Simulation summary

clean Cu2O(111), surface Cu atom (bonded to O, and to Cl of the adsorbate; 0.6 Å below the adsorbate-free surface's top heavy atom) beside reacted Si2Cl6 (split into Cl4Si2 (on Cu and O) and 2 × Cl (on Cu)), areal coverage of 0.81 per square nanometer / r2SCAN+rVV10 (remark: another termination may be more stable; the surface is metastable, as it has a lower form; other products may be lower) / bond length Cu-O: 1.90 Å / bond length Cu-Cl (to the adsorbate): 2.23 Å